Calculated properties

wurtzite AlN (P6₃mc), gallium–magnesium defect pair (GaAl–MgAl), charge 0, spin 1/2, about Cs symmetry, nucleus: N with 3 Al at 1.88 to 1.89 Å and 1 Ga at 1.95 Å, 2.99 Å from the atom with the most spin | hybrid DFT (HSE06) | isotropic ¹⁴N hyperfine coupling a 2.68 MHz | axial ¹⁴N hyperfine coupling b (A∥ = a + 2b) 3.59 MHz | quadrupole coupling eQVzz/h of ¹⁴N 1.41 MHz | field-gradient asymmetry η 0.03 | net spin on the atom (in its Voronoi cell) 0.065 electrons | net s spin on the atom (in its PAW sphere) 0.002 electrons
alpha-GaN, iron–nitrogen defect pair (Fe_Ga–Nᵢ), charge +2, spin 2, about C1 symmetry, nucleus: N with 1 N at 1.18 Å, 1 Fe at 2.04 Å and 1 Ga at 2.24 Å, part of the defect, 2.04 Å from the atom with the most spin | r²SCAN on HSE06 geometries (remark: may be spin-contaminated; in a test radical the isotropic part was over 25% off the all-electron value) | isotropic ¹⁴N hyperfine coupling a 2.07 MHz | axial ¹⁴N hyperfine coupling b (A∥ = a + 2b) -1.59 MHz
BN (F4̄3m), carbon–hydrogen defect pair (C_N–Hᵢ), charge -1, spin 1/2, about Cs symmetry, nucleus: N with 4 B at 1.55 to 1.57 Å, 2.54 Å from the atom with the most spin | r²SCAN on HSE06 geometries (remark: this charge is never the stable one; in a test radical the isotropic part was over 25% off the all-electron value) | isotropic ¹⁴N hyperfine coupling a 9.46 MHz | axial ¹⁴N hyperfine coupling b (A∥ = a + 2b) 0.65 MHz
beta-Si₃N₄, aluminum–aluminum defect pair (AlSi–AlSi), charge -1, spin 1/2, about Cs symmetry, nucleus: N with 3 Si at 1.74 to 1.75 Å, 2.84 Å from the atom with the most spin, mean of 2 alike | r²SCAN on HSE06 geometries (remark: in a test radical the isotropic part was over 25% off the all-electron value) | isotropic ¹⁴N hyperfine coupling a 7.66 MHz | axial ¹⁴N hyperfine coupling b (A∥ = a + 2b) 5.06 MHz
Si₂N₂O (Cmc2₁), nitrogen–nitrogen defect pair (NO–NO), charge +1, spin 1/2, about Cs symmetry, nucleus: N with 1 N at 1.37 Å and 2 Si at 1.84 Å, part of the defect, 1.37 Å from the atom with the most spin | PBEsol on HSE06 geometries | isotropic ¹⁴N hyperfine coupling a 9.60 MHz | axial ¹⁴N hyperfine coupling b (A∥ = a + 2b) 19.4 MHz | quadrupole coupling eQVzz/h of ¹⁴N 3.64 MHz | net spin on the atom (in its Voronoi cell) 0.378 electrons